DFT results

Calculations on sphalerite-structure GaN:(Be,Sn) with 16.7 at.% Be and 16.7 at.% Sn relative to all cations (σ = 0, single SQS configuration, Ga$_{32}$Be$_{8}$Sn$_{8}$N$_{48}$) with HSE06 on r2SCAN+rVV10 geometries (remark: not checked against measurements) yield an energy relative to the wurtzite-type (B4) structure of -1.4 meV per formula unit.
With r²SCAN, we obtain for rock salt GaN with Ca on 4.17% of the cation sites and Zr on 4.17% of the cation sites (stress-free, one quasi-random Ga44Ca2Zr2N48 cell) (remark: the same calculation in r2SCAN+rVV10 missed its lab check) an energy relative to the wurtzite-type (B4) structure of 791.6 meV per formula unit.
Calculations on cation-anion co-doped bulk AlN in the graphite-like hexagonal phase (sheets held planar, Ti replacing 4.17% of cations and C replacing 4.17% of anions) (σ = 0, single SQS configuration, Al$_{46}$Ti$_{2}$C$_{2}$N$_{46}$) with r²SCAN (remark: not checked against measurements) yield an energy relative to the wurtzite-type (B4) structure of 204.3 meV per formula unit.
With r2SCAN+rVV10, we obtain for zinc blende GaN with Zr on 12.5% of the cation sites and compensating vacancies on 4.17% of the cation sites (stress-free, one quasi-random Ga40Zr6N48 cell) (remark: not checked against measurements) an energy relative to the wurtzite-type (B4) structure of 42.9 meV per formula unit.
Calculations on neodymium-doped AlN, hexagonal BN-like polymorph with planarity enforced, 16.7% cation-site doping (σ = 0, single SQS configuration, Al$_{40}$Nd$_{8}$N$_{48}$) with r²SCAN (remark: not checked against measurements) yield an energy relative to the wurtzite-type (B4) structure of 308.2 meV per formula unit.
Calculations on sphalerite-structure AlN:(Ca,V) with 16.7 at.% Ca and 8.33 at.% V relative to all cations (σ = 0, single SQS configuration, Al$_{36}$Ca$_{8}$V$_{4}$N$_{48}$) with HSE06 on r2SCAN+rVV10 geometries (remark: not checked against measurements; a structure has almost no gap, so the k-mesh may be too coarse) yield an energy relative to the wurtzite-type (B4) structure of 116.2 meV per formula unit.
With r²SCAN, we obtain for magnesium-doped ZnO, hexagonal BN-like polymorph with planarity enforced, 41.7% cation-site doping (σ = 0, single SQS configuration, Zn$_{28}$Mg$_{20}$O$_{48}$) (remark: not checked against measurements) an energy relative to the wurtzite-type (B4) structure of 35.7 meV per formula unit.
Calculations on AlN held in the flat h-BN-type structure with 16.7% cation substitution by boron arranged as complete [0001] columns (fully relaxed Al$_{40}$B$_{8}$N$_{48}$ supercell) with HSE06 on r2SCAN+rVV10 geometries (remark: not checked against measurements) yield an energy relative to the wurtzite-type (B4) structure of 395.2 meV per formula unit.